First-principles data

1. LaIrCoO₆ (P312, No. 149), neutral Ir self-interstitial (Irᵢ), calculated in a cell of 27 atoms: DFT-r2SCAN degree of spin polarisation around EF -40.56 %, total spin moment per cell 6 μ_B, largest local spin magnetic moment μ_spin 0.789 μ_B
2. CoAg₃Cu₂(112̄0) surface (P3m1, No. 156), 6.8 Å thick film: DFT-r2SCAN (remark: doubtful) degree of spin polarisation around EF -32.54 %